First-principles data

gas-phase reaction MgCp2(NHMe2) → MgCp2 + HNMe2 / a collision-limit estimate on CCSD(T)//PBE0-D3(BJ) (remark: not checked against measurements) / log10 of an upper bound on the high-pressure rate constant in s⁻¹ (200 °C) 12.3
NiAl [Pm-3m], uniaxial tension along [100] superimposed on a constant hydrostatic pressure of 4 GPa, other stress components relaxed, stress and strain relative to the hydrostatic state / RPBE / true tensile stress (at 30% tensile strain) 18.4 GPa / true tensile stress (at 32.5% tensile strain) 21.4 GPa / true tensile stress (at 35% tensile strain) 24.5 GPa / true tensile stress (at 37.5% tensile strain) 27.4 GPa
aqueous [Pd(NO3)(H2O)3]⁺, square planar, singlet, ligand bound by 1 O; ligand, in any protonation state: nitrate / B3LYP-D4/C-PCM with no outer waters / highest harmonic wavenumber 3764 cm-1
the aqueous cleavage of the Si-N bond of Si(NH2)2F-NHSiH3 (a cluster model of silicon nitride) by water, 4 further explicit waters, in pure water, associative path / ωB97M-V/C-PCM//B3LYP-D4 (remark: this method missed its lab check) / Gibbs energy of the reactant complex relative to the separated reactants (25 °C) 21.8 kJ/mol / Gibbs energy of the first transition state relative to the separated reactants (Si-O forms, 25 °C) 48.4 kJ/mol / Gibbs energy of the first intermediate relative to the separated reactants (adduct, 25 °C) 39.6 kJ/mol / Gibbs energy of the second intermediate relative to the separated reactants (adduct, 25 °C) 63.2 kJ/mol / Gibbs energy of the third intermediate relative to the separated reactants (adduct, 25 °C) -15.1 kJ/mol / Gibbs energy of the fourth transition state relative to the separated reactants (H transfer, 25 °C) 41.2 kJ/mol